GeSiC2 [P-4m2], under biaxial strain of +1% in the (001) plane / RS-DDH / calculated Eg (direct) 2.624 eV
LiYAuAl [F-43m] / HSE06 / calculated VBM–CBM gap 0.46 eV
SiSn [R3m] / MS1 / calculated VBM–CBM gap 0.84 eV
Cu4Zr2Se3S3 [Cm] / vdW-DF2 / atomic volume 23.3 Å³/atom
Sc2LaSi6 [P6/mmm] / PBEsol / theoretical density 4.075 g/cm3 / mean distance to the closest neighbouring atom 2.509 Å / lattice parameter a 7.056 Å / unit-cell edge length c 3.755 Å / mean distance d_avg of the 12 nearest atoms from the Sc site 2.992 Å
Rh3Al [I4/mmm] / r2SCAN / electronic density of states near the Fermi level (within about 0.2 eV) 0.780 states/eV per atom / mean carrier speed at the Fermi energy 2.313 10⁵ m/s / orientationally averaged unscreened plasma frequency 3.114 eV / Drude ħω_p (ab-plane component) 3.105 eV / intraband plasma energy for polarisation parallel to the c axis 3.131 eV / orientation-averaged ρλ product 17.48 10⁻¹⁶ Ω m²
AuRhO2 [P6_3/mmc] / PBEsol / formation energy per atom -0.53 eV per atom
BaVNiSb2 [I-4m2] / r2SCAN+rVV10 / magnetization M 0.28 Bohr magnetons per atom
CaWO4 [I41/a] / HSE06 / lattice parameter a 5.263 Å / unit-cell edge length c 11.40 Å / theoretical density 6.055 g/cm3 / mean distance to the closest neighbouring atom 1.893 Å / shortest O–neighbor distance in the first coordination shell 1.780 Å / largest O–ligand distance in the first coordination shell 1.780 Å; vs experiment: a = 5.242, c = 11.372 Å (scheelite, 298 K, X-ray diffraction), density 6.1 g/cm³ (scheelite, single crystal)
In5GaSe3S3 [P3m1] / r2SCAN+D3(BJ) / calculated Eg (direct) 0.983 eV
Hf3NbCN2 [I4mm] / MACE-MPA-0 (machine-learned potential) / atomic volume 13.2 Å³/atom
BaCuO2 [Cmcm] / r2SCAN / formation energy per atom -1.85 eV per atom
Ga7As4Sb3 [R3m] / PET-OMat-S+D3(BJ) (machine-learned potential) / formation energy per atom -0.17 eV per atom
Sc3C2 [R-3m] / HSE06 / formation energy per atom -0.60 eV per atom
Li3BrICl [Cc], -1.5% biaxial strain in the (100) plane / PET-OMAD-S (machine-learned potential) / atomic volume 24.6 Å³/atom
ZnCdI4 [P222_1] / r2SCAN / theoretical density 4.596 g/cm3 / mean distance to the closest neighbouring atom 2.691 Å / lattice parameter a 6.448 Å / lattice constant b 11.99 Å / unit-cell edge length c 6.407 Å / mean distance d_avg of the 2 nearest atoms from the I site 2.722 Å
Cs2AlBr5 [P4/mmm] / PBEsol+D3(BJ) / CBM effective mass 0.46 m₀
Mg3CdO4 [Cmmm], P = 10 GPa / r2SCAN / lowest optical phonon frequency at Γ (imaginary shown as negative) 168.0 cm⁻¹ / direction-averaged lattice contribution to the thermal conductivity at room temperature 14.16 W/(m·K) / isotropic average of the lattice thermal conductivity tensor at room temperature in the absence of isotopic disorder 14.81 W/(m·K)
Mg2PtAuGa [C2/c] / PBEsol / atomic volume 18.0 Å³/atom
Cd2ZnO3 [Cc], P = 5 GPa / r2SCAN50 / calculated Eg (direct) 4.409 eV
CsKBr2 [R-3m], P = 3 GPa / PET-OMAD-S+D3(BJ) (machine-learned potential) / atomic volume 33.2 Å³/atom
LiBiCl6 [P312] / HISS+SOC / calculated Eg (direct) 2.443 eV
V4Mo3W [Fmmm] / HISS / atomic volume 14.2 Å³/atom
Ti4SnC2Se [P-6m2] / PBEsol / lowest optical phonon frequency at Γ (imaginary shown as negative) 81.33 cm⁻¹ / phonon-limited basal-plane resistivity at room temperature 18.88 μΩ-cm / λe-ph 0.261 / electron mean free path λ (300 K) 8.134 nm
Ba3TaNbO8 [R3m] / PBEsol (remark: doubtful) / hole effective mass (harmonic mean over directions) 2.167 m₀
titanium(IV) nitride [C2/m] / PET-OMAD-S (machine-learned potential) / Hill-averaged shear modulus GH 139.4 GPa / Young's modulus (Voigt–Reuss–Hill average) 342.9 GPa / Voigt-Reuss-Hill Poisson ratio ν_VRH 0.230 / isotropic aggregate VP 9.344 km s⁻¹ / transverse acoustic velocity vT in polycrystalline form 5.532 km s⁻¹ / Debye temperature ΘD from the average sound velocity 835.8 K
BaLu2Se4 [Fd-3m] / r2SCAN (remark: without LO-TO splitting) / top zone-centre optical mode 199 cm⁻¹
CsCl-type magnesium oxide / DD-r2SCANH / calculated VBM–CBM gap 5.76 eV; vs experiment: MgO (rock salt, Fm-3m): band gap 7.7 eV
Hf2SnPtS8 [C2/m] / LC-ωPBE / calculated Eg (direct) 6.106 eV
C40 chromium disilicide [P6_222] / GW (G0W0 from HSE06) / calculated VBM–CBM gap 0.78 eV; vs experiment: band gap 0.35 eV (C40 hexagonal, indirect)
SrClBr [R-3m] / r2SCAN / atomic volume 31.3 Å³/atom
Be2Zn3Se4Te [R3m], -3% biaxial strain in the (11-20) plane, other dimensions held / r2SCAN+D4 / calculated VBM–CBM gap 2.31 eV